DFT results

crystal	symmetry	case	method	Fermi velocity averaged over the Fermi surface [10⁵ m/s]	strain energy per atom [meV per atom]	average in-plane stress (tensile positive) [GPa]
TiS	P6$_3$/mmc	(10-10)-plane biaxial strain: -1.6%	PBEsol	2.840	6.550	-4.804